Computed values

## ordered Mg0.25Hg0.25Zn0.5Te (Amm2, #38), biaxially strained by -1% in the (010) plane
DFT-HSE06 results
calculated E_g^dir: 1.374 eV
strain energy E_s: 1.658 meV per atom
average in-plane stress (tensile positive): -0.797 GPa

## Cd3 Pb1 Se1 Te3 (Pmm2, #25), biaxially strained by +1% in the (001) plane
B3LYP results
calculated E_g^dir: 2.553 eV

## O8 Si2 Sn1 Zr1 (I-4, #82), biaxially strained by +1.5% in the (001) plane
DFT-PBEsol results
calculated E_g^dir: 2.811 eV

## ordered GaTe0.25Se0.75 (Cm, #8), +1.6% [010] uniaxial strain
PBEsol0 results
calculated E_g^dir: 1.963 eV